Calculated properties

crystal, symmetry, system, functional, remark, result
"Ta(110) surface carrying 13.0 adsorbed chlorine atoms per nm², with no termination before adsorption", -, 0.92 nm² cell, rev-vdW-DF2//r²SCAN+rVV10, r2SCAN+rVV10 missed its lab check on level shifts, WF 4.04 eV; change in surface work function compared with the surface before modification -0.90 eV
"Ru(101̄0) surface carrying 1.1 adsorbed iodine atoms per nm², with no termination before adsorption", -, 0.92 nm² cell, r²SCAN+rVV10, r2SCAN+rVV10's magnetism here may be an artefact; this method missed its lab check on level shifts, WF 4.84 eV; change in surface work function compared with the surface before modification -0.02 eV
O* on Al-terminated D023-ZrAl₃(110), -, 1.47 nm² cell, rev-vdW-DF2, the surface itself rearranges; lies above a mixture of thinner and denser layers in rev-vdW-DF2, φ (coverage 8.2 nm⁻²) 4.72 eV; mean Bader charge per adsorbate at 8.2 per nm² -1.67 e; φ (coverage 12.2 nm⁻²) 4.96 eV; mean Bader charge per adsorbate at 12.2 per nm² -1.67 e; φ (coverage 16.3 nm⁻²) 5.38 eV
Ag (silver), #225, "free-standing 0.71 nm thick (111) film, 3 atomic layers, with 6.9 O atoms/nm² adsorbed in an ordered layer on the top face", PBEsol on rescaled r²SCAN geometries, this method missed its lab check on elements' work functions, average work function of the top and bottom surfaces 5.57 eV
NiSi (nickel monosilicide), #62, "free-standing 1.11 nm thick (001) film, 16 atomic layers, both faces Si-terminated and cut 0.59 Å above the next Ni layer, with 5.9 Cl atoms/nm² adsorbed in an ordered layer on the top face", PBEsol on rescaled r²SCAN geometries, this method missed its lab check on elements' work functions, average work function of the top and bottom surfaces 4.80 eV